* rhombohedral NaGeH$_{3}$ in R3m, rhombohedral: DFT (r2SCAN) q$_{Bader}$(H) -0.43 e
* orthorhombic Cs$_{2}$CoH$_{7}$ in Imm2, orthorhombic: DFT (r2SCAN) q$_{Bader}$(H) -0.30 e
* K3AuH5 in I4/mcm: DFT (PBEsol) q$_{Bader}$(H) -0.35 e
* cubic Mg$_{2}$FeH$_{6}$ in Fm-3m, cubic: DFT (r2SCAN) q$_{Bader}$(H) -0.57 e